First-principles data

When migration of Ru atoms through the bulk rhodium lattice is calculated with RPBE (remark: the same calculation in r2SCAN missed its lab check; not relaxed in its magnetic state), the Ru–V pair migration energy (Rh sites) is 2.08 eV. We ran DFT (PBEsol) on in-plane Ru diffusion at the Rh(111)/TiN(111) coincidence interface (N-terminated TiN) (16:13 supercell match, relative rotation 13.9°, with the strain (-0.4% and -0.4%) applied to TiN) (remark: the same calculation in r2SCAN missed its lab check; an idealized interface) and found that its activation energy for migration of the Ru–vacancy pair on Rh sites along [1̄01] is 1.76 eV and its activation energy for migration of the Ru–vacancy pair on Rh sites along [12̄1] is 1.76 eV.